A neutral Te vacancy (site 2 of 5) in Pd4Te5S3 (space group P3m1) (36-atom cell) was studied in LDA, where its density of states within about 0.4 eV of the Fermi level equals 0.443 states/eV per atom.

A neutral Cl vacancy in a sheet of AgBrCl (36-atom cell) was studied in r²SCAN+SOC, where its density of states within about 0.4 eV of the Fermi level equals 0.747 states/eV per atom.